Calculations on Zr_In in AlInScN3 in P3m1 (1-in-4 replacement) with MACE-MPA-0 (machine-learned potential) yield a substitution energy of -3.87 eV.
Calculations on In_S (q = 0) (site 1 of 2) in In4TeSeS2 in P3m1 (32-atom host supercell) with PBE+D3(BJ) yield a mean outward shift of the defect site's first shell of neighbours of 0.040 Å and a largest shift of a host atom of 0.079 Å.
With r2SCAN, we obtain for a neutral P vacancy (next to 1 Al, 1 Ga and 2 In) in InGaAlP3 in Cm (under +1.6% of biaxial strain in the (100) plane (on the ordered crystal's own axes), 36-atom cell, from the pure elements) (remark: doubtful: it includes the strain energy of another functional's geometry) a defect formation energy of 3.41 eV.
Calculations on a 2D slab of ZnPbSeTe in R3m (1-layer-thick film) with LDA (remark: doubtful: it includes the strain energy of another functional's geometry) yield an energy of formation of -0.17 eV/atom.
Calculations on Cd_Al (site 3 of 4) in Al5W3 in Pmmm (10% Cd doping) with r2SCAN yield a density of states within about 0.4 eV of the Fermi level of 0.547 states/eV per atom.
Calculations on a neutral Si vacancy (site 1 of 2) in SnSi3O8 in Cmmm (24-atom cell) with LDA (remark: doubtful: the moment doesn't fit the electron count, so bands are partly filled on this k-mesh) yield a net spin moment of the cell of 3.655 μB and a largest spin moment on one atom of 0.438 μB.
Calculations on GaAlIn4N6 in Cm with PBE+D3(BJ) (remark: doubtful: it includes the strain energy of another functional's geometry) yield an energy of formation of -0.29 eV/atom.
With SevenNet-0 (machine-learned potential), we obtain for TaV2Co6Ni3 in R-3m a bulk modulus of 222 GPa.
Calculations on a (111)-oriented surface of cuprite (Cu2O) (5.0 Å thick film) with PBE yield a surface energy of 0.73 J/m2.
Calculations on In2SeS in R3m with PBE+D3(BJ) yield a mean electron mass of 0.10 m_e.
With LDA, we obtain for the (010) surface of Ga4P2AsSb in Cm (8.0 Å film) an ionization energy of 5.12 eV.
Experiment gives MgSiO3 (enstatite, Pbca) a band gap of 8.8 eV (300 K, normal-incidence specular reflectance). With HSE06@PBE, we obtain for MgSiO3 in C2/m a theoretical smallest direct gap of 6.599 eV.
As measured, SnS2 (CdI2 type (C6), P-3m1) has a smallest direct gap of 2.88 eV (direct transition, optical absorption). With HSE06@PBE, we obtain for 4H-SnS2 in P63mc a theoretical smallest direct gap of 2.189 eV.
Calculations on the (100) surface of PtNiAl2 in P21 (14.2 Å film) with PBEsol yield a work function of 4.55 eV.
Calculations on MoSeTe in P63mc with PBE+D3(BJ) yield a lattice constant a of 3.386 Å and a lattice constant c of 13.17 Å.
Calculations on Al4ZnNi in I422 with PBEsol yield a volume of 14.6 Å³/atom.
Calculations on a sheet of brucite MgH2O2 in P-3m1 (2 layers) with PBE+D3(BJ) yield an electron affinity of 1.07 eV.
With PBEsol, we obtain for Fe_Cu in CuCo in P63/mmc (1-in-18 replacement) a substitution energy of -0.10 eV.
Calculations on the ordered Ga0.4Al0.6As (11-20) surface in R3m (6.1 Å thick film) with LDA yield an ionization energy of 5.29 eV.
With PET-MAD-S 1.6 (machine-learned potential), we obtain for Se_S (q = 0) (next to 1 Hg and 3 Zn) in Zn3Hg2S4Se in Cm (relative to the pure elements, supercell of 30 atoms) a defect formation energy of 0.10 eV.
With LDA, we obtain for a sheet of Hf2ZrTiN4Br4 in Fmm2 (2 layers) (remark: doubtful) an electron affinity of 5.51 eV.
With r2SCAN, we obtain for Se_Ge (q = 0) in AgLiBaGeSe4 in I-4 (32-atom host supercell) a mean outward shift of the defect site's first shell of neighbours of 0.165 Å and a largest shift of a host atom of 0.176 Å.
With GFN1-xTB (tight binding), we obtain for Ga2AlPAs2 in P1 a longitudinal speed of sound in a polycrystal of 4.280 km/s, a transverse speed of sound in a polycrystal of 2.431 km/s and an elastic Debye temperature of 283.8 K.
With PBEsol, we obtain for Ga_Al (site 2 of 5) in Al7Cu in P2/m (1-in-28 replacement) a density of states within about 0.4 eV of the Fermi level of 0.386 states/eV per atom.